WC gives GaAlO3 in R3m, No. 160 ((11-20) plane strained biaxially by -1.6%) an electron effective mass of 0.29 m0.